| formula | system | method | remark | reaction energy of the same dissociation, from separated reactants to the lowest product found (bonding may differ from the equation) [eV] |
|---|---|---|---|---|
| bare Si0.5Ge0.5(100), with buckled dimers (p(2×2)) | etch step CCl4(g) → CCl2 (near the surface, with no covalent bond to it) + Cl (on 1 Ge) + Cl (on 1 Si) (CCl4 breaking its C-Cl bond), 1.22 nm² cell | r2SCAN+rVV10 | not checked against measurements; one random arrangement of the alloy | -3.64 |